DFT results

GGA-PBEsol gives Mn2CuAs2O8 (P-1) a largest spin moment on one atom of 3.885 μB.
HISS gives the (10-11) surface of CaMg2P2O8 (P-3) (11.5 Å film) a calculated band gap of 7.0 eV.